Computed values

Task: estimate the DFT-PBEsol result for RuAl3 [Cmcm].
Answer: electron-phonon coupling constant λ 0.439 and mean free path of electrons at 300 K 6.769 nm